MS-PBEl gives SrAg2Al (R-3m) an electronic density of states near the Fermi level (within about 0.2 eV) of 0.473 states/eV per atom and an average electron speed at the Fermi level of 7.530 10⁵ m/s.
LDA (VWN) gives trigonal GaAlNAs (P3m1, no. 156) an electronic density of states near the Fermi level (within about 0.2 eV) of 0.141 states/eV per atom.
AM05 gives tetragonal Zr₂AuZn (P4mm, no. 99) an electronic density of states near the Fermi level (within about 0.2 eV) of 0.402 states/eV per atom and an average electron speed at the Fermi level of 4.857 10⁵ m/s.
PBEsol+SOC predicts that CaAg3Ga (I4mm) (on the lattice of BaAg3Ga) has an electronic density of states near the Fermi level (within about 0.2 eV) of 0.453 states/eV per atom.